- wurtzite GaN [P63mc], vacancy of N next to interstitial H, charge 0, Cs symmetry: DFT-r2SCAN average distance between the defect H atom and 2 neighboring Ga atoms 1.670 Å, total spin moment m_spin 0 Bohr magnetons